First-principles data

## CdAs in Pbca
DFT (r2SCAN) results
average partial charge on cadmium by Bader partitioning: 0.54 e
average partial charge on arsenic by Bader partitioning: -0.54 e

## BiScIn2S6 in P21/m
r²SCAN+rVV10 results
average partial charge on bismuth by Bader partitioning: 1.37 e
average partial charge on scandium by Bader partitioning: 1.87 e
average partial charge on indium by Bader partitioning: 1.44 e
average partial charge on sulfur by Bader partitioning: -1.02 e

## La2Ir2Al in C2/c
DFT (r2SCAN) results
average partial charge on lanthanum by Bader partitioning: 1.39 e
average partial charge on iridium by Bader partitioning: -2.05 e
average partial charge on aluminum by Bader partitioning: 1.32 e

## C6H4Br5Mo2S4 in R-3
r²SCAN+rVV10 results
average partial charge on molybdenum by Bader partitioning: 0.95 e
average partial charge on carbon by Bader partitioning: -0.24 e
average partial charge on hydrogen by Bader partitioning: 0.16 e
average partial charge on sulfur by Bader partitioning: 0.39 e
average partial charge on bromine by Bader partitioning: -0.53 e

## RaMn(CO3)F2 in P63/m
r²SCAN+U results
average partial charge on radium by Bader partitioning: 1.76 e
average partial charge on manganese by Bader partitioning: 1.58 e
average partial charge on carbon by Bader partitioning: 2.37 e
average partial charge on oxygen by Bader partitioning: -1.34 e
average partial charge on fluorine by Bader partitioning: -0.85 e

## BaAg2Ga2 in P4/nmm
DFT (r2SCAN) results
average partial charge on barium by Bader partitioning: 1.28 e
average partial charge on silver by Bader partitioning: -0.58 e
average partial charge on gallium by Bader partitioning: -0.06 e

## CaLa2SnO in P4/mmm
r²SCAN+rVV10 results
average partial charge on calcium by Bader partitioning: 1.27 e
average partial charge on lanthanum by Bader partitioning: 1.19 e
average partial charge on tin by Bader partitioning: -2.14 e
average partial charge on oxygen by Bader partitioning: -1.50 e

## C9H4N2O4Pb in P21/c
r²SCAN+rVV10 results
average partial charge on lead by Bader partitioning: 1.52 e
average partial charge on carbon by Bader partitioning: 0.60 e
average partial charge on oxygen by Bader partitioning: -1.28 e
average partial charge on nitrogen by Bader partitioning: -1.34 e
average partial charge on hydrogen by Bader partitioning: 0.23 e

## Y8Pt3Te4S in R-3m
r²SCAN+rVV10 results
average partial charge on yttrium by Bader partitioning: 1.76 e
average partial charge on platinum by Bader partitioning: -2.30 e
average partial charge on tellurium by Bader partitioning: -1.40 e
average partial charge on sulfur by Bader partitioning: -1.59 e

## YHf2Pd9 in P4/mmm
DFT (r2SCAN) results
average partial charge on yttrium by Bader partitioning: 1.72 e
average partial charge on hafnium by Bader partitioning: 1.84 e
average partial charge on palladium by Bader partitioning: -0.60 e

## K2Li2TiSe4 in I-42m
r²SCAN+rVV10 results
average partial charge on potassium by Bader partitioning: 0.83 e
average partial charge on lithium by Bader partitioning: 0.89 e
average partial charge on titanium by Bader partitioning: 1.68 e
average partial charge on selenium by Bader partitioning: -1.28 e

## Ta6NbRh in Amm2
DFT (r2SCAN) results
average partial charge on tantalum by Bader partitioning: 0.16 e
average partial charge on niobium by Bader partitioning: 0.37 e
average partial charge on rhodium by Bader partitioning: -1.36 e

## KSrNpCl6 in P-31c
r²SCAN+U results
average partial charge on potassium by Bader partitioning: 0.89 e
average partial charge on strontium by Bader partitioning: 1.64 e
average partial charge on neptunium by Bader partitioning: 2.12 e
average partial charge on chlorine by Bader partitioning: -0.77 e

## Ag5PTe2Se4 in Amm2
r²SCAN+rVV10 results
average partial charge on silver by Bader partitioning: 0.29 e
average partial charge on phosphorus by Bader partitioning: 0.50 e
average partial charge on tellurium by Bader partitioning: -0.19 e
average partial charge on selenium by Bader partitioning: -0.40 e

## Ba3Ge2As4 in C2/c
r²SCAN+rVV10 results
average partial charge on barium by Bader partitioning: 1.35 e
average partial charge on germanium by Bader partitioning: 0.37 e
average partial charge on arsenic by Bader partitioning: -1.20 e

## CeB2O4Br in P-1
r²SCAN+U results
average partial charge on cerium by Bader partitioning: 2.23 e
average partial charge on boron by Bader partitioning: 2.43 e
average partial charge on oxygen by Bader partitioning: -1.60 e
average partial charge on bromine by Bader partitioning: -0.70 e